Simulation summary

compound  case  functional  remark  E_seg,min (from a substitutional site in bulk NiSi, negative if bound) [eV]
S_Ni at the (011) twin boundary of MnP-type NiSi  one solute per 0.66 nm² of boundary area  GGA-PBEsol  not checked against measurements  -0.25